With r2SCAN meta-GGA, we obtain for Na₃Sc₈Zr₃S₁₆ (R3m) (metal: Na) a reduction limit against Na of 1.35 V, a capacity for Na of the first step of reduction of 33 mAh/g, an oxidation limit against Na of 1.63 V and a capacity for Na of the first step of oxidation of 33 mAh/g.